Calculated properties

[harmonic transition-state theory on optB88-vdW//rev-vdW-DF2] splitting of cyclo[CH(O)CH2CH2CHCHCH2CH2CH] into cycloocta-1,5-diene and atomic oxygen on iridium (211) (all species adsorbed), cod: 1,5-cyclooctadiene (remark: the same calculation in rev-vdW-DF2 missed its lab check on barriers): log₁₀ of the forward rate constant kf (s⁻¹) at 200 °C = 3.8, log₁₀ of the forward rate constant kf (s⁻¹) at 300 °C = 5.6, log₁₀ of the forward rate constant kf (s⁻¹) at 400 °C = 6.8, common logarithm of the rate constant of the back reaction in s⁻¹ per site, at 300 °C and unit coverages = -3.5
[r2SCAN meta-GGA] amorphous Ga-Zn oxide (Ga:Zn = 1:1), Zn atom (neighbours O at 1.95, 1.95 and 2.05 Å; nearest metal Ga at 2.64 Å; 4.6 Å from the defect) at an O vacancy holding one H (charge 0; as H on metal; the missing O was bonded to 2 Ga and 2 Zn; nearest metals Zn at 1.9 Å, Zn at 2.0 Å, Ga at 2.4 Å, Ga at 2.4 Å and Zn at 3.1 Å) (remark: not checked against measurements; a learned potential made the glass; the isotropic part lacks core polarization; this form is never the stable one in HSE06): isotropic ⁶⁷Zn hyperfine coupling constant = 190 MHz, ⁶⁷Zn hyperfine tensor eigenvalue closest to zero = 181 MHz, intermediate-magnitude principal value of the ⁶⁷Zn hyperfine tensor = 182 MHz, largest-magnitude principal value of the ⁶⁷Zn hyperfine tensor = 208 MHz
[r²SCAN on r²SCAN+rVV10 geometries] boron-doped amorphous silica (4 B per 15 Si, Si30B8O72 supercell), reaction Si-O + H2O → Si-OH + H-O of one molecule with one Si-O bond, for one 1.62 Å Si–O bond chosen for its low-energy transition state, attacked Si coordinated by 4 O, leaving O by 2 Si, Si–O–Si angle 149° (remark: the same calculation in r2SCAN+rVV10 missed its lab check on reaction energies; the glass is a bond-switching model): energy of the product minus that of the free molecule plus the empty glass = -0.23 eV
[r2SCAN meta-GGA] a-In-Ga-O (cation ratio In:Ga = 3:1), In atom (bonded to 6 O; 3.50 Å from the defect) (the higher in shift of 2 such) at an O vacancy holding two H (charge +2; as one H on metal and a hydroxyl; the missing O was bonded to 1 In and 2 Ga; nearest metals Ga at 1.7 Å, Ga at 2.2 Å, In at 2.4 Å, In at 3.2 Å and Ga at 3.4 Å) (remark: not checked against measurements; a learned potential made the glass; includes a lasting rearrangement of the glass; without the cell's charged background, about 0.2 eV higher per unit of positive charge; with the core hole its sign may differ): initial-state In 1s core-level binding energy shift relative to the In average in the defect-free film = 0.35 eV, initial-state In 1s core-level binding energy shift relative to the same atom in the defect-free structure = -0.02 eV
[DFT (PBEsol)] monoclinic HfO2 (P21/c), interstitial S, in the lowest form on its migration path (remark: a rival form or path lies close; not checked against measurements): relaxation volume in charge state +2 with the Fermi level at the valence band maximum = 8.8 Å^3, charge-state +2 relaxation volume, Fermi level pinned to the conduction band edge = 11.8 Å^3
[CCSD(T)//ωB97X-D3(BJ)] gaseous Ge(SH)4, name: tetrakis(sulfanyl)germane (remark: not checked against measurements): vertical IP = 9.57 eV, first adiabatic ionization energy = 9.11 eV, adiabatic electron affinity Eea = 0.99 eV, first VDE of the corresponding monoanion = 2.44 eV
[transition-state theory on optB88-vdW//r²SCAN+rVV10] a-SiO2 slab with 4.1 surface OH per nm², MoO2Cl2 adsorbed on a full inhibitor layer of benzotriazole (bound by benzotriazole + OH* → C6H4N3* + H2O; 2.1 per nm²), less one molecule per cell,, 1.45 nm² surface unit cell (remark: not checked against measurements; a better pose may have been missed; one patch of a glass that a learned potential made; the reference layer relaxed to a lower form; the slab has a lower form; with estimated vibrations): activation energy for molecular desorption from the Arrhenius equation at 400 °C = 0.79 eV, log10 of the rate constant for non-dissociative desorption in s⁻¹ at 250 °C = 9.8, log10 of the rate constant for non-dissociative desorption in s⁻¹ at 400 °C = 11.5, log10 of the rate constant for non-dissociative desorption in s⁻¹ at 550 °C = 12.6
[r²SCAN+rVV10] iPrOH adsorbed on θ-TaN(0001), with a full layer of NH in the places of the next N, not dissociated, surface concentration 1.12E14 cm-2 (remark: not checked against measurements; an idealized termination): energy of adsorption, negative when adsorption is favorable = -0.52 eV
[LAK on r²SCAN geometries] a-InGaZnO (In:Ga:Zn = 5:1:3), O atom (bonded to 1 In and 2 Ga; to 1 In, 2 Ga and 1 Zn without the defect; 2.27 Å from the defect) at interstitial H (charge +1; as a hydroxyl; nearest metals Zn at 2.4 Å, In at 2.7 Å, Ga at 2.8 Å, In at 2.8 Å and Zn at 3.0 Å) (remark: such values missed their lab check; a learned potential made the glass): ¹⁷O QCC (C_Q) = 4.59 MHz
[r²SCAN+rVV10] silicon (001) (clean, 2x1 reconstruction), band of the Si-H stretch of SiH bonded to three Si (one mode per cell) at the reacting site after the step PH3(g) → PH2* + H* (at the two atoms of one dimer (bare Si and bare Si)), 2.4 nm² supercell (remark: not checked against measurements; this method's intensities are noisy on Si and Ge, and weak ones by twofold or more; the product may have lower forms): out-of-plane IR intensity per cell = 12 km/mol
[r2SCAN meta-GGA] a-InGaZnO (In:Ga:Zn = 1:1:2), In atom (bonded to 5 O; 3.82 Å from the defect) at an O vacancy holding one H (charge +1; as H on metal; the missing O was bonded to 1 In, 1 Ga and 1 Zn; nearest metals Ga at 1.6 Å, In at 2.1 Å, Zn at 2.4 Å, Zn at 3.2 Å and Zn at 3.3 Å) (remark: such values missed their lab check, which had only other elements; a learned potential made the glass): ¹¹⁵In C_Q = 209 MHz, EFG asymmetry parameter η = 0.53
[r²SCAN+rVV10] wurtzite AlN with O on 6.25% of the anion sites and compensating vacancies on 2.08% of the cation sites, (0001) film at -3% biaxial strain, Al47N45O3 cell: volume per cation = 19.79 Å^3, axial ratio c/a = 1.675, u_avg (wurtzite internal parameter) = 0.3740, in-plane film stress, averaged over the two in-plane directions (tensile > 0) = -15.7 GPa
[rev-vdW-DF2] surface reaction Ru(OH)* + H* = Ru* + H2O* on the (0001) facet of Ru (remark: the saddle is only one stage's, and another may be higher; DFT didn't follow the whole path): length of the breaking Ru-O bond in the transition state = 2.62 angstrom, forming O-H bond distance at the TS = 0.98 angstrom, ν_imag of the transition state (magnitude, slab frozen) = 153 cm^-1, net Bader charge of the adsorbate at the transition state = 0.05 e, change in forward activation energy on including zero-point energy = 0.12 eV
[HSE06 hybrid DFT] Mo-site Au in free-standing 2H-MoSe2 single layer (remark: a lower bound, as the guest's own compounds aren't counted; not checked against measurements): defect formation energy in the neutral charge state, Mo-rich limit, bulk fcc Au as the Au reservoir = 5.99 eV, defect formation energy in the neutral charge state, Se-rich limit, bulk fcc Au as the Au reservoir = 3.68 eV
[HSE06 hybrid DFT] a-HfO2/a-SiO2 stack, O atom (bonded to 3 Hf at 2.02 to 2.11 Å; 2.3 Å from the defect's centre; 1.2 Å into the amorphous HfO2 from the interface) at interstitial H (charge -1; 3.0 Å into the amorphous HfO2 from the interface) in a stack (remark: one small model of the interface): oxygen partial atomic charge (IAO scheme, ground state) = -0.73 e
[PBEsol on r²SCAN+rVV10 geometries] monoclinic P21/c Hf0.5Zr0.5O2 (001) film sandwiched between short-circuited Mo(110) electrodes, 8 cation planes thick, ordered alloy, clamped to the polar phase's lattice, twofold axis a along the polar phase's long axis, bcc Mo strained to fit the film, abrupt single-domain model (remark: not checked against measurements): magnitude of the film's internal electric field along the surface normal = 0.2 MV/cm
[HSE06 hybrid DFT] polar orthorhombic (Pca21) ZrO2 with Ga on 3.12% of the cation sites and F on 1.56% of the anion sites, zero external stress, one Zr31GaO63F SQS supercell, one domain, index 1 for the long axis and 3 for the polar axis, pointing along P relative to fluorite (remark: not checked against measurements): stiffness tensor element c11 = 327 GPa, stiffness tensor element c22 = 394 GPa, stiffness tensor element c33 = 397 GPa, stiffness tensor element c23 = 129 GPa, stiffness tensor element c13 = 94 GPa, stiffness tensor element c12 = 123 GPa
[r²SCAN with a full core hole] amorphous In-Ga oxide (In:Ga = 1:1), O atom (neighbours In at 2.04 Å (which has 6 O), In at 2.14 Å (5 O), In at 2.15 Å (7 O); 3.4 Å from the defect) at an O vacancy (charge 0; the missing O was bonded to 1 In and 2 Ga; nearest metals Ga at 1.4 Å, Ga at 1.6 Å, In at 2.6 Å, In at 3.8 Å and In at 3.9 Å), 1 eV broadening, energy scale calibrated to ZnO's measured peak (remark: such values missed their lab check; a learned potential made the glass): O K-edge absorption threshold (taken at a cross-section of 0.25 Mb) = 531.28 eV, spectral centroid Ec of the oxygen K-edge absorption in the range 528 to 548 eV = 538.41 eV, energy position of peak 1 of 5 in the O K-edge X-ray absorption near-edge structure = 533.3 eV, O K-edge absorption peak energy (2nd of 5 peaks) = 538.4 eV, O K-edge photoabsorption peak location (no. 3 of 5) = 540.2 eV, oxygen K-edge absorption peak energy (4th of 5 peaks) = 543.4 eV
[r²SCAN+rVV10//rev-vdW-DF2] reaction Mo(N(CH3)2)4(NH2)* → Mo(HN(CH3)2)(N(CH3)2)3(NH)* on Mo/N-terminated β-Mo2N(001) (remark: the same calculation in rev-vdW-DF2 missed its lab check; may include the slab's own magnetism): activation energy (Ea) relative to the adsorbed reactant state = 1.22 eV
[r²SCAN+rVV10] AlMe3 adsorbed on fluorinated anatase TiO2(001), with 4.7 terminal F per nm², not dissociated, surface concentration 0.78E14 cm-2 (remark: the real surface's reconstruction is left out; at best metastable, as a reacted form is lower in r2SCAN+rVV10): net Bader charge of the adsorbate = 0.25 e, adsorption-induced vacuum level shift = -0.31 eV
[LAK + Boltzmann transport with a constant mean free path] Zr2TlC (P63/mmc), r2SCAN structure (remark: the same calculation in r2SCAN missed its lab check; so anisotropic that a polycrystal's value can lie far from the mean): Hall carrier density at 295 K from the absolute value of the average Hall coefficient = 0.603 ×10²² cm⁻³, Hall mobility at 295 K divided by the mean free path in nm = 4.75 cm²/(V s)
[PBE0-D3(BJ)/SMD//B3LYP-D4] the aqueous cleavage of the Ga-O bond of Ga(OH)2(H2O)-OSn(OH)3 (a cluster model of an oxide of In, Ga, Zn or Sn, such as IGZO or ITO) by H2O2 (keeping its O-O bond), 3 further explicit waters, etchant at 1 mol/L, a path on which the metal first binds the new group (remark: this method missed its lab check; the change with temperature is unreliable; the metal has fewer neighbors than in many solids, so may react far more easily than its film; the metal may hold too few waters; ωB97M-V's barriers on metals are below measured ones; forms with a further bridge, which can be much lower, were left out): log10 of the Eyring rate constant per bond (s⁻¹) at 80 °C and 1 M etchant = 4.3
[ωB97X-D3(BJ)] gaseous AlMe3(CO)⁺, doublet, cation of: carbonyltrimethylaluminium: max. Hirshfeld spin population per Me ligand = 0.75, Hirshfeld spin population of the CO ligand = 0.01
[LAK on r²SCAN geometries] a-InGaZnO (In:Ga:Zn = 1:1:4), O atom (neighbours Ga at 1.87 Å (which has 3 O), Zn at 2.02 Å (4 O), Zn at 2.03 Å (4 O), In at 2.16 Å (5 O); 2.84 Å from the defect) at an O vacancy holding one H (charge 0; as H on metal; the missing O was bonded to 1 Ga and 2 Zn; nearest metals Ga at 1.8 Å, Zn at 1.9 Å, Zn at 2.1 Å, Zn at 3.2 Å and Zn at 3.2 Å) (remark: a learned potential made the glass; this form is never the stable one in HSE06): s contribution to the local spin moment in the PAW sphere = 0.004 electrons, p-electron spin moment of the atom within its PAW sphere = 0.042 electrons